Calculated properties

Compound & Space group & System & Functional & Magnetization M [μB/atom] & measured \\
\hline
full-Heusler MnCo$_{2}$Sn & - & uniaxial [110] strain of +1.5% & r²SCAN+rVV10 & 1.30 & unstrained MnCo2Sn (Fm-3m): saturation moment per atom 1.27 μB \\
Ba1 Cr1 F6 & R$\bar{3}$m & (0001) in-plane biaxial strain of +1%, no out-of-plane cell relaxation & r²SCAN+rVV10 & 0.25 & - \\
MgNiO2 & Pmmm & -3% uniaxial strain along [001] & PBEsol & 0.00 & - \\
PtNi & R-3m & +1% biaxial strain in the (11-20) plane & LDA & 0.46 & unstrained PtNi (disordered, Fm-3m): saturation moment per atom 0.25 μB (disordered, vibrating sample magnetometer) \\